Calculated properties

SrIn$_2$CdCl$_6$ (R3, #146)
functional: PBEsol
frequency of the lowest Γ-point optical mode (negative values denote imaginary frequencies): 42.87 1/cm
average ε$_∞$: 3.754
long-wavelength refractive index n$_∞$ averaged over polarisation directions: 1.938
optical anisotropy Δn (n$_e$ − n$_o$): -0.033

K2HgSnS4 (C2)
functional: MACE-MPA-0 (machine-learned potential)
frequency of the lowest Γ-point optical mode (negative values denote imaginary frequencies): 47.69 1/cm

Cd2SnMgO4 (Imm2)
functional: MACE-MPA-0 (machine-learned potential)
frequency of the lowest Γ-point optical mode (negative values denote imaginary frequencies): -73.42 1/cm

WMoS$_3$Se, isolated sheet, uniaxial strain of -1% in the sheet plane, transverse to the shortest primitive vector
functional: GFN1-xTB (tight binding)
frequency of the lowest Γ-point optical mode (negative values denote imaginary frequencies): 105.0 1/cm